Relaxed structures from a DFT study of a regular Si-N bond near the interface of nitrided SiO2 on Si(001)

They can include metastable forms and reference structures, such as a clean host or a free molecule. Learned potentials proposed many of the starting structures, and made any amorphous part.

A reaction's end (H8N10O79Si169), relaxed in r2SCAN:
266
Lattice="12.1738 0 0 0 12.1738 0 0.1774 0.0424 29.7856" pbc="T T T"
O 0.743 5.776 0.132
O 4.859 9.848 0.17
O 7.213 2.598 0.312
Si 10.694 11.722 0.337
Si 1.611 0.292 0.37
Si 8.763 3.051 0.562
Si 4.03 5.385 0.553
Si 10.763 7.882 0.593
Si 6.356 10.365 0.615
Si 5.781 1.917 0.671
O 1.28 3.418 0.651
Si 8.482 7.002 0.731
Si 3.411 9.282 0.722
Si 0.07 6.345 1.559
Si 9.79 1.26 1.736
Si 1.408 2.211 1.75
Si 10.942 9.876 1.809
Si 4.851 3.666 1.904
Si 8.608 4.969 1.885
Si 3.754 7.293 1.873
Si 7.346 8.647 1.91
Si 6.102 0.038 2.004
Si 2.417 10.939 1.968
Si 11.641 1.842 3.102
Si 10.557 5.442 3.089
Si 1.837 6.757 3.122
Si 8.026 0.617 3.219
Si 6.736 4.325 3.197
Si 5.553 7.92 3.243
Si 9.166 9.286 3.247
Si 0.594 10.303 3.246
Si 3.076 2.972 3.252
Si 4.239 11.644 3.301
Si 9.856 7.328 4.445
Si 0.034 0.027 4.53
Si 7.376 2.477 4.532
Si 11.052 3.651 4.521
Si 2.427 4.886 4.485
Si 6.145 6.106 4.599
Si 1.252 8.507 4.586
Si 4.897 9.762 4.569
Si 3.699 1.248 4.689
Si 8.58 11.029 4.66
Si 5.572 1.863 5.948
Si 9.204 3.081 5.888
Si 0.659 4.28 5.911
Si 4.268 5.489 5.88
Si 8.024 6.722 5.865
Si 11.602 7.917 5.917
Si 3.086 9.136 5.927
Si 6.724 10.38 5.937
Si 1.834 0.624 5.953
Si 10.43 11.613 5.96
Si 6.142 0.024 7.302
Si 9.804 1.27 7.283
Si 1.26 2.473 7.292
Si 4.915 3.693 7.275
Si 8.598 4.909 7.259
Si 0.045 6.101 7.278
Si 3.691 7.302 7.276
Si 7.373 8.532 7.25
Si 11.021 9.751 7.282
Si 2.471 10.96 7.283
Si 7.985 0.629 8.633
Si 3.093 3.074 8.645
Si 6.75 4.316 8.62
Si 10.404 5.515 8.644
Si 1.87 6.707 8.648
Si 5.539 7.914 8.615
Si 9.184 9.145 8.627
Si 4.301 11.582 8.633
Si 11.616 1.872 8.653
Si 0.67 10.336 8.654
Si 0.062 0.014 9.968
Si 3.694 1.236 9.98
Si 7.373 2.471 9.957
Si 11.027 3.707 10.003
Si 2.508 4.905 10.028
Si 6.15 6.124 10.022
Si 9.784 7.333 10.015
Si 1.26 8.512 10.033
Si 4.896 9.736 9.977
Si 8.577 10.963 9.983
Si 1.88 0.6 11.342
Si 5.539 1.86 11.292
Si 9.192 3.101 11.323
Si 6.727 10.346 11.312
Si 10.42 11.565 11.315
Si 0.678 4.289 11.376
Si 4.328 5.548 11.41
Si 7.971 6.724 11.4
Si 11.597 7.927 11.397
Si 3.087 9.12 11.388
Si 9.839 1.253 12.601
Si 6.094 12.183 12.617
Si 1.323 2.437 12.686
Si 5.009 3.685 12.678
Si 7.311 8.557 12.734
Si 10.988 9.774 12.743
Si 2.423 10.938 12.732
Si 8.594 4.882 12.754
Si 12.214 6.094 12.755
Si 3.707 7.36 12.842
Si 7.962 0.678 13.846
Si 11.67 1.771 13.999
Si 3.203 3.046 13.986
Si 4.284 11.541 14.009
Si 6.779 4.285 14.134
Si 10.425 5.421 14.138
Si 9.125 9.212 14.062
Si 1.819 6.724 14.156
Si 5.557 7.986 14.223
Si 0.611 10.333 14.169
Si 3.777 1.213 15.329
Si 2.57 4.829 15.347
Si 8.513 11.148 15.3
Si 7.426 2.384 15.356
Si 9.748 7.349 15.353
Si 11.113 3.506 15.459
Si 12.187 12.189 15.506
Si 6.167 6.069 15.553
Si 1.159 8.518 15.599
Si 4.941 9.898 15.571
Si 5.75 1.323 16.601
Si 1.906 0.831 16.679
Si 9.395 2.397 16.658
Si 1.007 3.78 16.703
H 11.337 5.513 16.736
Si 6.601 11.275 16.687
Si 10.112 12.171 16.689
Si 4.162 5.814 16.769
Si 7.914 7.056 16.779
Si 3.159 8.885 16.821
H 10.818 9.646 16.762
Si 11.296 8.241 16.855
O 3.688 7.354 17.034
O 7.253 8.575 17.042
O 1.464 2.306 17.248
H 9.809 5.557 17.293
N 10.779 5.502 17.577
H 5.55 1.885 17.963
H 10.881 4.593 18.006
O 1.002 4.721 18.03
O 2.376 12.082 17.95
O 9.084 3.21 18.106
O 4.157 5.174 18.276
N 9.94 11.383 18.259
O 0.384 10.517 18.386
N 7.152 10.896 18.363
Si 7 9.201 18.536
N 2.952 9.454 18.469
Si 1.932 10.786 18.818
O 5.521 8.807 18.995
Si 8.335 6.82 19.149
Si 8.457 11.729 19.113
Si 11.116 7.501 19.177
Si 11.174 10.612 19.228
O 8.181 1.155 19.326
Si 8.4 2.756 19.515
Si 0.845 5.264 19.542
O 8.068 8.418 19.483
O 7.023 6.002 19.614
O 0.391 6.829 19.566
Si 4.049 8.765 19.629
O 6.933 3.405 19.814
Si 3.779 5.614 19.802
N 9.833 6.348 19.864
O 3.753 7.22 20.001
N 10.946 9.053 20.053
O 2.3 5.087 20.227
O 11.807 4.453 20.257
O 1.95 11.071 20.408
O 11.32 11.741 20.406
Si 6.519 4.794 20.555
O 8.737 11.198 20.625
O 4.917 4.908 20.722
N 9.382 3.356 20.827
Si 10.312 4.897 20.772
O 4.034 9.669 20.98
Si 10.069 11.704 21.44
Si 2.895 10.618 21.641
Si 10.715 9.036 21.784
O 7.338 5.012 21.941
O 9.815 0.933 22.104
Si 9.291 2.432 22.327
O 10.483 5.375 22.326
O 9.409 8.214 22.258
O 3.448 11.983 22.304
O 10.464 10.518 22.436
O 12.022 8.488 22.58
O 2.141 9.742 22.757
O 7.822 2.259 23.035
O 5.828 0.526 23.087
O 10.354 3.026 23.376
Si 7.054 5.653 23.399
O 5.46 5.517 23.492
Si 4.288 0.345 23.562
O 0.423 4.427 23.625
Si 10.989 4.49 23.588
O 7.423 7.222 23.558
Si 0.929 9.122 23.607
Si 8.733 8.177 23.736
Si 6.973 1.243 23.99
O 2.902 5.236 24.003
O 3.842 1.799 24.162
O 8.376 9.657 24.319
O 7.819 4.785 24.534
O 7.91 0.087 24.57
Si 4.37 5.436 24.649
O 1.42 7.924 24.576
O 0.351 10.281 24.564
Si 1.578 4.644 24.722
H 9.652 7.535 24.669
O 4.136 11.418 24.742
O 10.396 5.026 24.988
O 10.277 11.464 25.095
O 6.176 1.969 25.244
Si 8.722 11.007 25.159
Si 4.62 2.473 25.449
O 4.655 4.095 25.517
O 4.502 6.804 25.501
O 1.875 3.3 25.56
Si 8.973 4.636 25.668
Si 11.65 10.925 25.743
O 1.109 5.669 25.857
Si 0.892 7.241 25.945
O 5.345 9.403 25.881
Si 4.346 10.668 26.141
O 11.494 7.449 26.214
O 9.029 3.132 26.265
Si 5.25 7.878 26.459
O 0.349 12.057 26.492
O 2.966 10.024 26.716
O 8.351 10.77 26.713
O 6.727 7.372 26.794
N 3.765 2.049 26.907
O 8.682 5.642 26.877
O 11.245 9.886 26.907
Si 2.282 2.936 27.085
O 1.683 7.801 27.224
O 9.206 8.192 27.247
Si 10.803 8.403 27.315
O 4.852 11.754 27.25
O 10.789 1.488 27.481
Si 8.129 7.016 27.491
Si 9.384 2.262 27.594
O 1.145 2.024 27.744
Si 2.854 8.756 27.731
Si 12.236 0.846 27.766
H 7.257 1.344 27.795
O 4.283 7.974 27.76
N 8.223 1.047 27.868
Si 4.206 0.849 28.052
O 2.332 4.249 28.057
Si 8.435 11.548 28.13
O 9.535 3.313 28.839
O 11.336 8.086 28.794
O 9.857 11.327 28.902
O 2.943 0.412 28.973
O 5.343 1.482 29.014
O 7.29 10.847 29.032
O 7.912 6.815 29.066
H 5.112 5.625 29.175
O 2.549 9.197 29.242
N 0.207 0.107 29.347
Si 2.086 4.705 29.611

A reaction's end (H8N10O79Si169), relaxed in r2SCAN:
266
Lattice="12.1738 0 0 0 12.1738 0 0.1774 0.0424 29.7856" pbc="T T T"
O 0.755 5.772 0.117
O 4.86 9.843 0.161
O 7.22 2.592 0.302
Si 10.694 11.701 0.338
Si 1.617 0.276 0.371
Si 8.771 3.041 0.558
Si 4.038 5.379 0.557
Si 10.755 7.871 0.597
Si 6.36 10.355 0.608
Si 5.79 1.911 0.67
O 1.272 3.418 0.664
Si 8.479 6.991 0.748
Si 3.413 9.281 0.725
Si 0.078 6.339 1.546
Si 9.795 1.249 1.732
Si 1.412 2.2 1.751
Si 10.942 9.863 1.814
Si 4.86 3.66 1.904
Si 8.616 4.956 1.889
Si 3.758 7.291 1.872
Si 7.346 8.645 1.916
Si 6.111 0.031 1.999
Si 2.423 10.936 1.977
Si 11.645 1.835 3.101
Si 10.566 5.441 3.086
Si 1.839 6.756 3.117
Si 8.031 0.615 3.218
Si 3.083 2.967 3.249
Si 6.742 4.321 3.201
Si 5.554 7.92 3.247
Si 0.596 10.301 3.248
Si 9.166 9.285 3.253
Si 4.248 11.643 3.302
Si 9.862 7.328 4.446
Si 0.038 0.026 4.532
Si 7.384 2.475 4.534
Si 11.063 3.651 4.517
Si 2.434 4.885 4.48
Si 6.152 6.107 4.6
Si 1.256 8.506 4.585
Si 4.902 9.763 4.573
Si 3.709 1.248 4.689
Si 8.584 11.031 4.664
Si 1.842 0.626 5.95
Si 5.58 1.866 5.95
Si 9.214 3.088 5.886
Si 0.668 4.283 5.908
Si 4.273 5.493 5.878
Si 8.031 6.728 5.868
Si 11.606 7.924 5.918
Si 3.089 9.14 5.927
Si 6.728 10.385 5.942
Si 10.433 11.62 5.963
Si 6.146 0.03 7.306
Si 9.812 1.282 7.284
Si 1.27 2.477 7.286
Si 4.923 3.699 7.274
Si 8.609 4.916 7.261
Si 0.055 6.108 7.274
Si 3.698 7.309 7.274
Si 7.383 8.541 7.256
Si 11.027 9.761 7.285
Si 2.475 10.965 7.284
Si 7.989 0.647 8.631
Si 3.1 3.083 8.642
Si 6.759 4.325 8.617
Si 10.418 5.526 8.644
Si 1.877 6.719 8.646
Si 5.544 7.925 8.615
Si 9.192 9.163 8.635
Si 4.302 11.592 8.636
Si 11.629 1.881 8.65
Si 0.674 10.351 8.658
Si 0.071 0.03 9.978
Si 3.691 1.246 9.983
Si 7.372 2.484 9.96
Si 11.046 3.717 9.998
Si 2.514 4.915 10.021
Si 6.16 6.135 10.016
Si 9.803 7.348 10.016
Si 1.268 8.528 10.032
Si 4.906 9.75 9.979
Si 8.591 10.993 9.987
Si 5.528 1.877 11.295
Si 9.208 3.106 11.306
Si 6.738 10.382 11.306
Si 10.433 11.59 11.332
Si 1.881 0.628 11.361
Si 0.693 4.303 11.38
Si 4.334 5.559 11.399
Si 7.985 6.737 11.385
Si 11.614 7.946 11.407
Si 3.091 9.143 11.388
Si 6.089 0.036 12.627
Si 9.854 1.283 12.62
Si 1.325 2.466 12.717
Si 4.979 3.696 12.682
Si 8.614 4.885 12.721
Si 7.356 8.594 12.702
Si 2.435 10.964 12.74
Si 12.236 6.109 12.759
Si 3.716 7.374 12.821
Si 11.012 9.8 12.755
Si 7.968 0.69 13.844
Si 11.663 1.845 14.042
Si 3.183 3.094 14.044
Si 4.275 11.592 14.034
Si 6.796 4.263 14.072
Si 10.431 5.43 14.119
Si 5.59 8.033 14.146
Si 9.159 9.21 14.073
Si 1.847 6.736 14.161
Si 0.629 10.382 14.186
Si 9.781 7.313 15.34
Si 8.538 11.157 15.291
Si 3.76 1.257 15.389
Si 7.423 2.389 15.354
Si 2.523 4.86 15.437
Si 6.22 6.102 15.393
Si 12.205 0.078 15.526
Si 11.081 3.598 15.499
Si 4.972 9.912 15.534
Si 1.191 8.544 15.58
Si 5.768 1.31 16.618
Si 4.274 5.868 16.636
Si 10.127 0.029 16.676
Si 9.389 2.441 16.653
Si 7.941 6.988 16.71
Si 6.63 11.25 16.682
Si 1.871 0.951 16.758
Si 0.866 3.92 16.826
Si 11.359 8.131 16.823
Si 3.202 8.904 16.78
H 10.793 9.508 16.846
O 3.748 7.378 17
O 7.249 8.499 17.003
O 1.391 2.424 17.319
H 5.603 1.863 17.989
O 2.344 12.16 18.008
O 9.053 3.236 18.096
O 0.596 4.896 18.069
O 4.605 5.252 18.116
N 9.975 11.366 18.227
N 7.196 10.82 18.346
N 3.026 9.489 18.431
O 0.427 10.485 18.364
Si 7.057 9.115 18.506
Si 1.967 10.796 18.804
Si 8.448 6.704 19.017
O 5.591 8.736 19.042
Si 8.489 11.681 19.082
Si 11.203 7.504 19.154
Si 11.209 10.601 19.189
O 8.223 1.11 19.28
O 8.164 8.302 19.39
Si 8.418 2.711 19.492
O 0.486 6.912 19.529
O 2.524 4.842 19.644
Si 3.957 5.561 19.567
O 7.218 5.861 19.61
Si 4.082 8.717 19.583
Si 0.944 5.322 19.681
N 9.993 6.234 19.663
O 6.942 3.292 19.874
O 3.732 7.152 19.889
N 10.961 9.041 20.017
O 11.921 4.386 20.335
O 1.967 11.012 20.408
O 11.354 11.721 20.379
Si 6.592 4.724 20.554
O 4.993 4.924 20.645
O 8.772 11.166 20.602
Si 10.404 4.819 20.692
N 9.419 3.317 20.791
O 4.017 9.554 20.98
H 2.093 6.735 21.419
Si 10.102 11.686 21.41
N 1.442 5.965 21.549
Si 2.899 10.531 21.635
Si 10.702 9.017 21.741
O 7.327 4.944 21.985
O 9.845 0.907 22.09
H 1.907 5.278 22.128
H 0.657 6.337 22.073
O 9.383 8.203 22.204
Si 9.305 2.405 22.294
O 10.495 5.36 22.26
O 3.459 11.884 22.315
O 10.492 10.495 22.407
O 11.991 8.437 22.564
O 2.125 9.65 22.742
O 7.834 2.223 23.002
O 5.828 0.501 23.054
O 10.343 3.017 23.358
Si 7.015 5.625 23.413
O 5.409 5.537 23.482
Si 4.301 0.289 23.553
Si 10.937 4.494 23.563
O 7.431 7.186 23.555
Si 0.897 9.076 23.602
O 0.373 4.437 23.703
Si 8.733 8.155 23.699
Si 6.976 1.215 23.956
O 2.855 5.192 24.043
O 3.831 1.739 24.152
O 8.375 9.632 24.296
O 7.906 0.057 24.544
O 7.72 4.756 24.587
H 9.686 7.533 24.611
O 1.357 7.851 24.56
O 0.347 10.243 24.559
Si 4.344 5.402 24.66
O 4.186 11.375 24.747
Si 1.536 4.614 24.802
O 10.303 5.049 24.935
Si 8.72 10.983 25.139
O 10.275 11.441 25.067
O 6.175 1.937 25.211
Si 4.617 2.422 25.431
O 4.642 4.046 25.49
O 4.457 6.758 25.531
O 1.849 3.255 25.592
Si 8.92 4.616 25.672
Si 11.637 10.895 25.732
O 1.113 5.648 25.943
O 5.343 9.351 25.906
Si 0.856 7.22 25.97
O 11.454 7.4 26.226
Si 4.369 10.637 26.155
O 9.035 3.112 26.258
Si 5.217 7.831 26.486
O 0.338 12.018 26.492
O 2.973 10.022 26.721
O 8.356 10.757 26.697
O 6.684 7.302 26.822
N 3.774 2.005 26.898
O 8.666 5.609 26.9
O 11.213 9.849 26.879
Si 2.294 2.887 27.109
O 1.635 7.846 27.22
O 9.163 8.167 27.228
Si 10.76 8.376 27.309
O 4.88 11.725 27.26
O 10.799 1.472 27.473
Si 8.102 6.982 27.506
Si 9.392 2.245 27.59
Si 2.83 8.762 27.742
Si 12.235 0.809 27.769
H 7.265 1.329 27.805
O 1.159 1.975 27.763
O 4.239 7.943 27.775
N 8.231 1.029 27.863
Si 4.222 0.818 28.057
O 2.355 4.203 28.074
Si 8.441 11.529 28.12
O 9.544 3.297 28.832
O 11.293 8.078 28.79
O 9.865 11.308 28.89
O 2.959 0.382 28.977
O 5.352 1.472 29.011
O 7.297 10.826 29.022
O 7.905 6.803 29.083
H 5.113 5.615 29.172
N 0.211 0.076 29.349
O 2.537 9.206 29.252
Si 2.096 4.691 29.619

A reaction's end (H8N10O79Si169), relaxed in r2SCAN:
266
Lattice="12.1738 0 0 0 12.1738 0 0.1774 0.0424 29.7856" pbc="T T T"
O 0.734 5.785 0.147
O 4.833 9.853 0.183
O 7.195 2.599 0.316
Si 1.582 0.31 0.373
Si 10.681 11.748 0.359
Si 8.743 3.064 0.544
O 1.294 3.425 0.645
Si 4.027 5.395 0.556
Si 10.761 7.884 0.58
Si 6.33 10.37 0.627
Si 5.762 1.921 0.672
Si 8.482 7.003 0.702
Si 3.393 9.277 0.744
Si 0.063 6.354 1.572
Si 9.78 1.287 1.74
Si 1.403 2.226 1.754
Si 10.942 9.88 1.797
Si 4.844 3.674 1.907
Si 8.602 4.978 1.874
Si 3.753 7.293 1.891
Si 7.338 8.643 1.891
Si 6.089 0.047 2.01
Si 2.401 10.951 1.965
Si 11.636 1.857 3.104
Si 10.55 5.444 3.087
Si 1.833 6.758 3.132
Si 8.019 0.628 3.215
Si 6.735 4.331 3.192
Si 5.559 7.92 3.246
Si 9.162 9.284 3.229
Si 0.587 10.305 3.245
Si 3.073 2.977 3.257
Si 4.227 11.649 3.301
Si 9.855 7.332 4.437
Si 0.033 0.032 4.524
Si 7.378 2.484 4.531
Si 11.052 3.659 4.524
Si 2.427 4.888 4.492
Si 6.151 6.109 4.6
Si 1.253 8.513 4.586
Si 4.899 9.767 4.563
Si 8.582 11.031 4.644
Si 3.698 1.253 4.691
Si 1.835 0.623 5.95
Si 5.577 1.866 5.945
Si 9.208 3.083 5.888
Si 0.66 4.28 5.914
Si 4.274 5.492 5.879
Si 8.032 6.724 5.863
Si 11.602 7.919 5.912
Si 3.091 9.137 5.921
Si 6.73 10.386 5.927
Si 10.43 11.614 5.95
Si 7.384 8.54 7.24
Si 6.153 0.029 7.297
Si 9.813 1.268 7.278
Si 1.263 2.47 7.29
Si 4.925 3.695 7.272
Si 8.61 4.912 7.258
Si 0.05 6.106 7.274
Si 3.701 7.307 7.27
Si 11.025 9.755 7.275
Si 2.479 10.959 7.278
Si 7.999 0.627 8.629
Si 3.102 3.072 8.634
Si 6.764 4.314 8.614
Si 10.416 5.514 8.645
Si 1.879 6.711 8.636
Si 5.553 7.92 8.602
Si 9.192 9.147 8.623
Si 0.676 10.338 8.645
Si 4.313 11.578 8.624
Si 11.624 1.865 8.654
Si 3.699 1.23 9.966
Si 7.392 2.47 9.952
Si 11.041 3.703 10
Si 2.518 4.906 10.007
Si 6.171 6.131 10.002
Si 9.797 7.336 10.012
Si 1.271 8.517 10.02
Si 4.924 9.738 9.973
Si 8.594 10.964 9.984
Si 0.073 12.181 9.974
Si 1.892 0.606 11.344
Si 5.552 1.836 11.265
Si 9.212 3.095 11.326
Si 6.758 10.336 11.321
Si 10.435 11.557 11.327
Si 0.699 4.291 11.364
Si 4.346 5.55 11.372
Si 7.988 6.715 11.393
Si 11.613 7.935 11.391
Si 3.102 9.133 11.364
Si 9.859 1.249 12.61
Si 5.018 3.672 12.614
Si 6.117 12.176 12.617
Si 1.335 2.448 12.689
Si 12.229 6.098 12.735
Si 7.362 8.543 12.745
Si 2.458 10.946 12.724
Si 8.609 4.877 12.753
Si 3.723 7.365 12.792
Si 11.019 9.771 12.76
Si 7.986 0.652 13.852
Si 11.677 1.806 14.014
Si 3.239 3.061 13.954
Si 4.314 11.54 14.018
Si 6.776 4.213 14.079
Si 10.449 5.426 14.135
Si 1.843 6.742 14.107
Si 9.185 9.162 14.108
Si 5.568 7.968 14.174
Si 0.65 10.377 14.166
Si 3.846 1.247 15.31
Si 2.546 4.838 15.292
Si 8.572 11.12 15.298
Si 7.432 2.348 15.369
Si 6.118 6 15.433
Si 9.826 7.284 15.427
Si 12.261 0.071 15.518
Si 11.048 3.547 15.465
Si 1.222 8.545 15.555
Si 4.993 9.866 15.553
Si 10.159 0.055 16.639
Si 5.804 1.228 16.629
Si 0.911 3.836 16.606
Si 7.898 6.86 16.643
Si 1.995 0.943 16.68
Si 9.385 2.394 16.679
Si 4.141 5.799 16.716
Si 6.688 11.151 16.715
Si 3.208 8.885 16.802
H 10.867 9.6 16.844
Si 11.421 8.22 16.87
O 3.723 7.349 17.037
O 7.204 8.343 17.026
O 1.467 2.411 17.234
O 0.712 4.902 17.814
O 2.651 0.039 17.905
H 5.582 1.81 17.979
O 9.057 3.037 18.194
O 4.112 5.097 18.189
N 10.047 11.506 18.229
N 7.314 10.647 18.341
O 0.547 10.957 18.284
N 2.998 9.483 18.447
Si 7.059 8.961 18.538
Si 2.112 10.938 18.764
Si 8.09 6.38 18.923
O 5.561 8.724 19.066
Si 8.542 11.58 19.103
Si 11.39 11.018 19.211
O 8.025 0.943 19.326
Si 11.678 7.958 19.26
Si 0.817 5.301 19.362
O 6.618 5.833 19.386
O 0.788 6.934 19.393
O 8.099 8.001 19.384
Si 8.342 2.514 19.568
Si 4.049 8.682 19.621
Si 3.715 5.506 19.718
O 6.923 3.251 19.91
O 3.716 7.119 19.942
O 2.231 4.909 20.031
N 9.115 5.474 19.955
N 11.4 9.486 19.991
O 11.733 4.522 20.058
O 2.082 11.17 20.36
O 11.311 12.126 20.423
Si 6.355 4.661 20.483
H 9.895 7.092 20.63
O 8.921 11.024 20.58
Si 10.24 4.411 20.691
O 4.753 4.703 20.687
N 10.871 7.324 20.71
H 8.565 5.617 20.819
N 9.434 2.88 20.88
O 3.992 9.558 20.99
H 11.314 6.572 21.219
Si 10.167 11.626 21.483
Si 2.93 10.615 21.626
Si 10.889 8.943 21.678
O 7.191 5.049 21.845
O 10.424 5.016 22.214
O 9.363 8.5 22.211
O 3.551 11.948 22.29
O 9.584 0.596 22.404
O 10.802 10.473 22.36
Si 9.285 2.159 22.461
O 12.084 8.393 22.684
O 2.096 9.818 22.734
O 5.858 0.476 23.21
O 7.816 2.255 23.174
Si 6.999 5.709 23.329
O 10.438 2.767 23.419
O 7.449 7.258 23.434
O 5.406 5.614 23.468
Si 4.295 0.316 23.603
O 0.412 4.345 23.584
Si 10.978 4.279 23.554
Si 0.961 9.139 23.65
Si 8.714 8.285 23.661
O 2.865 5.259 23.987
Si 6.959 1.24 24.124
O 3.837 1.782 24.17
O 8.285 9.705 24.345
O 7.764 4.822 24.454
Si 4.333 5.468 24.637
H 9.651 7.609 24.56
O 1.548 7.979 24.626
O 0.394 10.273 24.641
Si 1.546 4.639 24.691
O 7.899 0.134 24.769
O 4.047 11.399 24.774
O 10.345 4.924 24.885
O 10.274 11.404 25.103
Si 8.71 11.002 25.221
O 6.133 1.989 25.334
Si 4.575 2.49 25.462
O 4.627 4.113 25.474
O 4.472 6.809 25.531
O 1.862 3.317 25.556
Si 8.911 4.624 25.593
O 1.024 5.675 25.788
Si 11.656 10.925 25.779
Si 0.923 7.257 25.932
O 5.309 9.412 25.906
O 8.938 3.134 26.235
O 11.526 7.529 26.16
Si 4.292 10.659 26.173
Si 5.238 7.883 26.478
O 0.324 12.099 26.501
O 8.68 5.662 26.785
O 6.728 7.39 26.778
O 2.932 9.995 26.771
O 8.379 10.728 26.776
N 3.724 2.081 26.921
O 11.267 9.922 26.986
Si 2.244 2.967 27.092
O 9.227 8.189 27.209
O 1.71 7.714 27.258
Si 10.821 8.417 27.305
O 4.803 11.769 27.257
Si 8.143 7.021 27.446
O 10.744 1.514 27.467
Si 9.329 2.275 27.568
Si 12.196 0.885 27.77
H 7.217 1.327 27.76
O 1.093 2.076 27.752
O 4.296 7.967 27.798
Si 2.845 8.711 27.768
N 8.185 1.048 27.862
O 2.301 4.292 28.047
Si 4.169 0.872 28.055
Si 8.414 11.557 28.159
O 9.484 3.333 28.809
O 11.337 8.034 28.777
O 9.826 11.356 28.946
O 2.904 0.438 28.971
O 5.311 1.494 29.019
O 7.95 6.792 29.022
O 7.254 10.867 29.048
H 5.118 5.635 29.185
O 2.523 9.148 29.277
N 0.177 0.145 29.353
Si 2.08 4.725 29.612
